Calculated properties

According to optB86b-vdW, a bilayer of GaSe-type GaInS2 (S-In-Ga-S from the bottom) on GaSe in AbbA CaaC stacking (anion positions in capital letters, lowest plane first, strained to remove the lattice mismatch) (remark: not checked against measurements; sensitive to the choice of valence shells) has a relative energy with respect to AbbA BccB stacking of -1.74 meV per unit cell and a perpendicular distance between facing atomic planes of neighbouring layers of 3.095 angstrom.
At the r2SCAN+rVV10 level, a bilayer of GaSe-type In2SeTe (Se-In-In-Te from the bottom) with its upper layer shifted 5/12 of the cell's long diagonal from AbbA AbbA stacking (sites lettered from the bottom, anions in capitals, AbbA BccB is at 1/3) (remark: not checked against measurements) shows a relative energy with respect to AbbA BccB stacking of 12.32 meV per unit cell, a perpendicular distance between facing atomic planes of neighbouring layers of 3.317 angstrom and a Δφ (electrostatic potential in vacuum, above minus below) of 511.4 mV.
According to r2SCAN+rVV10, a parallel bilayer of GaSe-type AlS with its upper layer shifted 1/6 of the cell's long diagonal from AbbA AbbA stacking (sites lettered from the bottom, anions in capitals, AbbA BccB is at 1/3) (remark: not checked against measurements) has a relative energy with respect to AbbA BccB stacking of 34.21 meV per unit cell, a perpendicular distance between facing atomic planes of neighbouring layers of 3.578 angstrom and a Δφ (electrostatic potential in vacuum, above minus below) of 2.5 mV.
According to r2SCAN+rVV10, a parallel bilayer of GaS with its upper layer shifted 1/6 of the cell's long diagonal from AbbA AbbA stacking (at -4% biaxial strain, sites lettered from the bottom, anions in capitals, AbbA BccB is at 1/3) (remark: not checked against measurements) has a relative energy with respect to AbbA BccB stacking of 32.54 meV per unit cell, a perpendicular distance between facing atomic planes of neighbouring layers of 3.545 angstrom and a Δφ (electrostatic potential in vacuum, above minus below) of -1.6 mV.